Within RPBE+D3, a sheet of Sn3SSe5 (R3) (1 layer) (remark: doubtful) is found to have an electron affinity of 5.3 eV. Within optB88-vdW, a 2D slab of BiSbSTe$_2$ (R3m) (2 layers) (remark: doubtful) is found to have an electron affinity of 4.1 eV. Within RPBE, a 2D slab of Sc$_2$Ge$_2$S$_5$ is found to have an electron affinity of 4.9 eV. Within DFT (PBEsol), the In$_2$AlPSb$_2$ (010) surface (Cm) (6.6 Å film) is found to have an electron affinity of 4.7 eV. Within DFT (PBEsol), the (100) surface of Rb2CdCl4 (I4/mmm) (7.8 Å film) is found to have an electron affinity of 2.9 eV. A 2D slab of Sn$_2$SSe (P2$_1$/m) (1 layer) was studied in PBE0@PBE, where its electron affinity equals 2.8 eV. the CaCd$_2$As$_2$ (11-20) surface (P-3m1) (4.5 Å film) was studied in HSE06@PBE, where its electron affinity equals 3.5 eV. The (11-20) surface of CuPt-ordered Ga2AsSb (R3m) (8.3 Å film) was studied in DFT (PBEsol), where its electron affinity equals 4.0 eV. Within DFT (PBE), the HfTiO$_4$ (100) surface (C2/m) (10.3 Å film) is found to have an electron affinity of 3.7 eV. The (10-10) surface of 2H-SiC (P63mc) (5.3 Å film, hydrogen-capped) was studied in rev-vdW-DF2, where its electron affinity equals 1.6 eV. A (010)-oriented film of BaSnS$_2$ (about 12 Å thick, with Pb for the outermost Ba) was studied in r²SCAN+rVV10, where its electron affinity equals 3.0 eV. A 2D slab of Ge$_5$SiP$_6$ was studied in DFT (PBEsol), where its electron affinity equals 4.0 eV. the PbSnSSe (11-20) surface (R3m) (10.5 Å film) was studied in DFT (PBEsol), where its electron affinity equals 3.9 eV. Within revTPSS, the (11-20) surface of Pb2SnSe3 (P-3m1) (8.6 Å film) is found to have an electron affinity of 3.5 eV. A sheet of 2H-WTe2 (P63/mmc) (2 layers) was studied in HSE06@PBE, where its electron affinity equals 3.3 eV. A sheet of BN (P-6m2) (2 layers) was studied in DFT (LDA) (remark: doubtful), where its electron affinity equals 1.9 eV. Measurements on BN (cubic, F-43m) find an electron affinity of -0.3 eV. Within DFT (LDA), a 2D slab of Hf$_2$TiS$_6$ (C2/m) (1 layer) is found to have an electron affinity of 5.8 eV. Within DFT (LDA), a sheet of BiSbTe3 (P2/m) (1 layer) is found to have an electron affinity of 4.5 eV. A 2D slab of β-MgCl$_2$ (P-3m1) (1 layer) was studied in rev-vdW-DF2, where its electron affinity equals 2.4 eV. A sheet of In5GaSe6 (Cm) (1 layer) was studied in DFT (LDA) (remark: doubtful), where its electron affinity equals 4.6 eV. Within HSE06@PBE, the GeSe$_2$ (110) surface (I-42d) (8.6 Å film) is found to have an electron affinity of 4.4 eV. Within DFT (PBE), the rock-salt BaTe (110) surface (22.6 Å film) is found to have an electron affinity of 2.7 eV. As measured, BaTe (cubic, Fm-3m) has an electron affinity of 1.43 eV (298 K). the MgZnO$_2$ (11-20) surface (R-3m) (4.5 Å film) was studied in DFT (r2SCAN), where its electron affinity equals 4.1 eV. Within WC, the Mg$_2$Hg$_2$ZnTe$_5$ (010) surface (Cm) (6.8 Å film) is found to have an electron affinity of 3.7 eV.